{"formula": "TiSiO4", "sg": "Cmmm", "case": "point defect N(O) (next to 1 Si and 2 Ti), 1 out of 16", "xc": "DFT-PBEsol", "substitution energy [eV]": 4.8}
{"formula": "In3GaSe4", "sg": "Pm", "case": "sheet, 2 layers", "xc": "PBE+D3", "hole effective mass (harmonic mean over directions) [mₑ]": 2.099}
{"formula": "TiHfSi4", "sg": "F222", "case": "point defect Nb(Hf), 1 out of 6", "xc": "DFT-PBE", "substitution energy [eV]": -0.3}
{"formula": "TiInF4", "sg": "P-43m", "xc": "DFT-PBEsol", "remark": "without LO-TO splitting", "highest-frequency Γ mode without LO–TO splitting [cm^-1]": 552}
{"formula": "InAl3P2Sb2 (010) surface", "sg": "Cm", "case": "4.2-Å-thick slab", "xc": "PET-OMat-S+D3(BJ) (machine-learned potential)", "specific surface energy [J m-2]": 0.7}
{"formula": "Ga2Zr3", "sg": "P4/mbm", "xc": "DFT (LDA)", "electronic DOS in a window of about ±0.2 eV centered on the Fermi energy [states/eV per atom]": 1.097}
{"formula": "CuCo (11-20) surface", "sg": "P-6m2", "case": "7.4-Å-thick slab", "xc": "DFT-PBEsol", "specific surface energy [J m-2]": 2.3}
{"formula": "Ni2CaP2 (100) surface", "sg": "I4/mmm", "case": "7.7-Å-thick slab", "xc": "DFT-PBEsol", "mean nearest-neighbour distance [angstrom]": 2.329, "separation of the film's two opposite outermost atomic planes [angstrom]": 5.984, "shortest interatomic contact [angstrom]": 2.166}
{"formula": "TiGeO4", "sg": "Cmmm", "xc": "RPBE", "computed largest spacing between adjacent energy levels near the Fermi level [eV]": 1.329, "computed electronic gap between occupied and empty levels [eV]": 1.329}
{"formula": "Ta2MgO6 (001) surface", "sg": "P4_2/mnm", "case": "9.2-Å-thick slab", "xc": "DFT-PBEsol", "mean nearest-neighbour distance [angstrom]": 1.888, "separation of the film's two opposite outermost atomic planes [angstrom]": 8.425, "shortest interatomic contact [angstrom]": 1.851}
{"formula": "rock-salt PbSe", "sg": "Fm-3m", "case": "(001) surface, 6.2 Å film", "xc": "rSCAN", "computed band gap [eV]": 1.6, "experiment": "bulk PbSe (Fm-3m): band gap 0.27 eV (approximate)"}
{"formula": "In4TeSSe2", "sg": "Cm", "case": "sheet, 1 layer", "xc": "PBE+D4", "remark": "doubtful", "ionization potential [eV]": 5.9}
{"formula": "NaLaO2", "sg": "R-3m", "xc": "DFT (LDA)", "atomic volume [A^3/atom]": 15}
{"formula": "InSc2N3 (10-10) surface", "sg": "P-3m1", "case": "11.2-Å-thick slab", "xc": "DFT-PBE", "remark": "doubtful: it includes the strain energy of another functional's geometry", "specific surface energy [J m-2]": 2.8}
{"formula": "In3Ag5", "sg": "P-3m1", "xc": "PET-OMat-S (machine-learned potential)", "arithmetic mean of the Voigt and Reuss shear moduli [GPa]": 10.48, "E_Hill [GPa]": 29.62, "elastic constant C11 [GPa]": 80.05, "elastic constant C12 [GPa]": 50.53, "elastic constant C13 [GPa]": 43.98, "elastic constant C33 [GPa]": 76.17}
{"formula": "Ag3In2BiO6", "sg": "C2/m", "case": "(010) surface, 15.3 Å film", "xc": "DFT-PBEsol", "specific surface energy [J m-2]": 0.8}